1. clean W(110), surface W atom (bonded to 10 W, and to C of the adsorbate; level with the adsorbate-free surface's top heavy atom; one of 2 alike) beside the adsorbed product of the step Me* → CH2* + H* (earlier: Me is adsorbed alone), surface coverage 0.88 nm⁻²: r2SCAN on r2SCAN+rVV10 geometries (remark: the product may have lower forms) Bader charge of W (ground state) 0.23 e, Bader charge of W (with the core hole, counting its charge) -0.37 e